DFT results

According to B3LYP-D4/C-PCM with no outer waters, aqueous [Sn(C5H7O2)(OH)3(H2O)] (distorted octahedral, singlet, ligand bound by 2 carbonyl O; ligand, in any protonation state: acetylacetonate) has a highest normal-mode frequency (harmonic) of 3803 cm^-1.

According to B3LYP-D4/C-PCM with no outer waters, [Ru(H₂PO₄)(H₂O)₅]+ in water (octahedral, singlet, ligand bound by 1 phosphoryl O, protonated at phosphoryl O ×2; ligand, in any protonation state: phosphate) has a highest normal-mode frequency (harmonic) of 3802 cm^-1.